| crystal | symmetry | case | theory | remark | result |
|---|---|---|---|---|---|
| a-ZrO2/a-Al2O3 stack | - | O atom (bonded to 4 Al at 1.78 to 2.16 Å; 4.9 Å from the defect's centre; 3.3 Å into the amorphous Al2O3 from the interface) at interstitial H (charge +1; 1.8 Å into the amorphous Al2O3 from the interface) in a stack | HSE06 ΔSCF | atoms' shifts narrowly missed their lab check; one small model of the interface | O 1s BE shift vs. the same atom without the defect 0.17 eV |
| amorphous Ga-Zn mixed oxide with a molar Ga-to-Zn ratio of 2:1 | - | O atom (neighbours Ga at 1.79 Å (which has 4 O), Ga at 1.88 Å (4 O), Zn at 1.94 Å (4 O)), melt-quench model no. 8, without defects | LAK ΔSCF on r2SCAN geometries | not checked against measurements; a learned potential made the glass | oxygen 1s core-level binding energy minus its mean value in the film without defects -0.05 eV |
| a-HfO2/a-InGaZn4O7 stack | - | O atom (bonded to 1 H at 1.00 Å and 2 Hf at 2.07 to 2.21 Å; bonded to the added H; 2.2 Å into the amorphous HfO2 from the interface) at an O vacancy with added 2 H (charge +4; 1.8 Å into the amorphous HfO2 from the interface) in a stack | HSE06 ΔSCF | atoms' shifts narrowly missed their lab check; one small model of the interface; includes a wider rearrangement of the stack; the passivant doesn't stay bonded at the defect | O 1s BE shift vs. the same atom without the defect 2.38 eV |
| ZnO(10-10) (wurtzite), fluorinated, 11.9 F per square nanometre | - | O atom (bonded to H and C; donating an H bond to O) of intact adsorbed hexafluoroacetylacetone (enol), 0.75 nm⁻² coverage | PBEsol ΔSCF on r2SCAN+rVV10 geometries | not checked against measurements; the surface is metastable, as it has a lower form; at best metastable, as a reacted form is lower; a bond of the surface opens; less sure, as electrons probably drifted into a level that the hole pulls down | O 1s binding energy shift referenced to the O bonded to H and C in gas-phase Hhfac 0.26 eV |
| a-Al2O3/a-SiO2 stack | - | O atom (bonded to 1 H at 0.96 Å and 2 Al at 1.80 to 1.88 Å; bonded to the added H; 3.0 Å into the amorphous Al2O3 from the interface) at an O vacancy with added 2 H (charge +4; 2.4 Å into the amorphous Al2O3 from the interface) in a stack | r2SCAN ΔSCF on HSE06 geometries | atoms' shifts narrowly missed their lab check; one small model of the interface; includes a wider rearrangement of the stack; an unsure alignment; atoms move off their sites; the passivant doesn't stay bonded at the defect | O 1s BE shift vs. the same atom without the defect 3.79 eV |
| amorphous In-Ga oxide (In:Ga = 1:2) | - | O atom (neighbours Ga at 1.95 Å (which has 5 O), Ga at 1.99 Å (6 O), In at 2.13 Å (6 O), Ga at 2.34 Å (5 O); 2.4 Å from the defect) at interstitial H (charge -1; as H on metal; nearest metals Ga at 1.7 Å, Ga at 1.9 Å, In at 3.3 Å, Ga at 3.4 Å and Ga at 3.4 Å) | HSE06 ΔSCF on r2SCAN geometries | not checked against measurements; a learned potential made the glass; usually not the lowest form at this charge; without the cell's charged background, about 0.2 eV higher per unit of positive charge | oxygen 1s core-level binding energy minus its mean value in the film without defects -0.93 eV |
| amorphous Ga-Zn mixed oxide with a molar Ga-to-Zn ratio of 1:1 | - | O atom (neighbours Ga at 1.81 Å (which has 4 O), Zn at 1.98 Å (4 O), Zn at 2.01 Å (4 O); 3.98 Å from the defect) at interstitial H (charge -1; as H on metal; nearest metals Zn at 1.6 Å, Zn at 2.0 Å, Zn at 3.2 Å, Ga at 3.2 Å and Zn at 3.5 Å) | r2SCAN ΔSCF | not checked against measurements; a learned potential made the glass; usually not the lowest form at this charge; without the cell's charged background, about 0.2 eV higher per unit of positive charge | oxygen 1s core-level binding energy minus its mean value in the film without defects -0.55 eV |
| alpha-SnO | P4/nmm | In substituting for Sn next to Y substituting for Sn, charge 0, atom: O with 3 Sn at 2.20 to 2.21 Å and 1 In at 2.34 Å, 2.3 Å from the defect | PBEsol ΔSCF on r2SCAN geometries | such values missed their lab check | O 1s BE shift vs. pristine crystal -0.14 eV |
| amorphous Ga-Zn mixed oxide with a molar Ga-to-Zn ratio of 1:5 | - | O atom (neighbours Ga at 1.81 Å (which has 3 O), Zn at 1.93 Å (4 O), Zn at 1.98 Å (4 O); 2.87 Å from the defect) at an O vacancy holding one H (charge +1; as H on metal; the missing O was bonded to 1 Ga and 3 Zn; nearest metals Zn at 1.9 Å, Ga at 2.0 Å, Zn at 2.0 Å, Zn at 2.4 Å and Zn at 3.1 Å) | r2SCAN ΔSCF | not checked against measurements; a learned potential made the glass; without the cell's charged background, about 0.2 eV higher per unit of positive charge | oxygen 1s core-level binding energy minus its mean value in the film without defects -0.51 eV |
| zircon-type HfSiO4 | - | P substituting for Si next to an O monovacancy, charge -1, atom: O with 1 P at 1.65 Å and 2 Hf at 2.12 to 2.30 Å, 1.6 Å from the defect | PBEsol ΔSCF on r2SCAN geometries | such values missed their lab check | O 1s BE shift vs. pristine crystal -0.43 eV |
| non-crystalline Al2O3 on the (-201) plane of beta-phase Ga2O3 | - | O atom (bonded to 3 Al at 1.76 to 2.04 Å; 1.7 Å from the defect's centre; 3.5 Å into the amorphous Al2O3 from the interface) at an O vacancy (charge +2; 1.9 Å into the amorphous Al2O3 from the interface) in a stack | r2SCAN ΔSCF on HSE06 geometries | atoms' shifts narrowly missed their lab check; one small model of the interface; the glass has partly ordered; includes this model's interface dipole | core-level O 1s binding-energy shift relative to the mean line inside the β-Ga2O3 without the defect 1.05 eV |
| amorphous Al2O3 on amorphous InGaZnO4 | - | O atom (bonded to 1 Ga at 1.91 Å, 1 Sn at 2.03 Å and 1 In at 2.14 Å; bonded to the added Sn; 1.5 Å into the amorphous InGaZnO4 from the interface) at Sn on Ga's site with added F (charge 0; 2.8 Å into the amorphous InGaZnO4 from the interface) in a stack | r2SCAN ΔSCF on HSE06 geometries | atoms' shifts narrowly missed their lab check; one small model of the interface; includes a wider rearrangement of the stack | O 1s core-level shift with respect to the mean binding energy in the interior of a-InGaZnO4 without the defect 0.07 eV |